Simulation summary

r2SCAN meta-GGA gives LaNbNi2Si2 in P-6m2 a compression modulus of 137 GPa.
r2SCAN, against HSE06's band edges predicts that a hydrogen interstitial (Hᵢ) in monoclinic O₇Ta₂Zr in Cm, No. 8 has a depth of the donor charge transition level from the CBM of 0.64 eV, a min(ET − EV, EC − ET) for the deepest defect level of 0.64 eV, an acceptor charge transition level referenced to the VBM of 3.78 eV and a formation energy of interstitial H⁺ with the Fermi level at the valence band maximum (H₂ gas reference) of -2.11 eV.
r2SCAN meta-GGA predicts that orthorhombic O₄Rh₂Sr in Pnma, No. 62 has a cell volume per atom of 11.5 Å³/atom.
r2SCAN meta-GGA predicts that a dilute Cu dopant in orthorhombic IrOs₂Re in Cmcm, No. 63 has an enthalpy of dissolution per Cu atom of 1.08 eV, a copper solution energy E_sol at saturation of 1.08 eV, a misfit volume of Cu of -1.4 Å3 and a heat of solution at saturation minus that from the element of 0.00 eV.
HSE06 hybrid DFT predicts that rhombohedral AgCu₃I₄ in R3m, No. 160 has a computed band-gap energy of 2.47 eV.
HSE06 hybrid DFT predicts that orthorhombic HfLaO₆Ta in Pna2₁, No. 33 has a net magnetic moment μ of 0.00 Bohr magnetons per atom.
r2SCAN+rVV10 gives CuHg2Te2I in Cmc21 a theoretical density of 7.23 g cm⁻³, an E_compound − E_competing phases of 39 meV per atom and an atomization energy per atom of 2.19 eV/atom.
r2SCAN+rVV10 predicts that Ba3Ge2Bi3(OH)3 in C2/m has an E_form of -1.15 eV/atom.
r2SCAN meta-GGA gives orthorhombic BeNa₃P₃Zn₂(302) surface in Cmcm, No. 63 an E_surf of 0.73 J m-2.
r2SCAN+rVV10 gives monoclinic O₉RbTaY₄ in P2₁/m, No. 11 a compression modulus of 126 GPa.
r2SCAN meta-GGA gives rhombohedral As₆O₁₂W in R3̄, No. 148 a cell volume per atom of 18.0 Å³/atom.
r2SCAN+rVV10 predicts that monoclinic F₂H₂HgO in P2₁, No. 4 has a computed band-gap energy of 2.19 eV.
r2SCAN+rVV10 predicts that Sc2HfPt3SnSb2 in P-4m2 has a cell volume per atom of 21.1 Å³/atom.
HSE06 hybrid DFT gives orthorhombic Ba₂S₃Zn in Pnma, No. 62 an E_form of -1.87 eV/atom.
r2SCAN meta-GGA predicts that orthorhombic GaNaO₃Sr in Pna2₁, No. 33 has a net magnetic moment μ of 0.00 Bohr magnetons per atom.
r2SCAN meta-GGA gives KBa6TaSi6F42 in R-3 a net magnetic moment μ of 0.00 Bohr magnetons per atom.
r2SCAN+rVV10 predicts that tetragonal AlHg₂KTe₄ in I4̄2m, No. 121 has an E_form of -0.47 eV/atom.
HSE06 hybrid DFT predicts that tetragonal InLiS₆Zr₂ in I4₁/amd, No. 141 has a computed smallest direct gap of 2.08 eV.
r2SCAN meta-GGA gives monoclinic BPt₆(111) surface in C2/c, No. 15 an E_surf of 1.72 J m-2.
r2SCAN meta-GGA predicts that orthorhombic PdPtSi₂ in Pmc2₁, No. 26 has a theoretical density of 9.95 g cm⁻³, an E_compound − E_competing phases of 14 meV per atom, an atomization energy per atom of 5.38 eV/atom and an electronic DOS g(EF) of 0.25 per eV per atom.
r2SCAN meta-GGA gives cubic Ni₆Pr₁₂Tl in Im3̄, No. 204 (remark: 4f moments left out) a net magnetic moment μ of 0.00 Bohr magnetons per atom.
a learned potential, on a structure that the potential relaxed and DFT didn't predicts that orthorhombic B₂GeO₄ in Pna2₁, No. 33 has a MLIP-relaxed volume (no DFT relaxation) of 9.37 Å³/atom, a MLFF formation energy E_form of the MLFF-optimised structure without DFT re-optimisation of -2.302 eV/atom and a ML-potential decomposition energy (negative if stable, structure relaxed by the potential and not by DFT) of 47 meV per atom.
DFT (PBEsol) gives triclinic Al₃Ga₅O₁₄Ti in P1, No. 1 a compression modulus of 217 GPa.
r2SCANh gives triclinic BeCa₁₆La₇O₄₈Sb₈ in P1, No. 1 an E_form of -2.80 eV/atom.
r2SCAN meta-GGA predicts that rhombohedral B₅RhZr₂ in R3̄m, No. 166 has an E_form of -0.82 eV/atom.
r2SCAN meta-GGA predicts that W4CoSi in P4/nbm has an E_form of -0.06 eV/atom.
r2SCAN+rVV10 gives orthorhombic C₁₂GeSi₁₁ in Pmc2₁, No. 26 a theoretical density of 3.49 g cm⁻³, an E_compound − E_competing phases of 36 meV per atom and an atomization energy per atom of 6.49 eV/atom.
r2SCAN meta-GGA predicts that cubic Ca₃Co₄Si₄ in I4̄3m, No. 217 has an E_form of -0.51 eV/atom.
HSE06 hybrid DFT gives monoclinic AsO₄Sc in P2₁/c, No. 14 a computed smallest direct gap of 3.92 eV and a computed E_gap with SO coupling of 3.92 eV.
DFT (PBEsol) gives Ti9Pt7N2 in Pm-3m a compression modulus of 212 GPa.
r2SCAN meta-GGA gives orthorhombic GdO₄Pa in Pmmn, No. 59 an E_form of -3.96 eV/atom.
r2SCAN meta-GGA predicts that orthorhombic OSiSr₃ in Pnma, No. 62 has a modulus of rigidity (G) of 36 GPa and a Young's modulus of 87 GPa.